Computed values

| formula | symmetry | system | theory | remark | tensile stress (true) at 32.5% extension [GPa] |
|---|---|---|---|---|---|
| tetragonal NbAl3 | I4/mmm | D022 structure, under a constant hydrostatic pressure of 4 GPa, in tension along [001], other stresses relaxed, stress and strain counted from the hydrostatic state | GGA-PBEsol | past the first instability in r2SCAN | 34.9 |